Computed values

Q: What does rev-vdW-DF2 give for atomic P on the ferromagnetic Co(0001) surface (2.1 P/nm², most stable site)?
A: The frequency ν of the softest of the three localized P modes with the host held fixed is 187 cm^-1, the second lowest of the three P normal-mode frequencies in a rigid host is 193 cm^-1 and the frequency ν of the stiffest of the three localized P modes with the host held fixed is 345 cm^-1.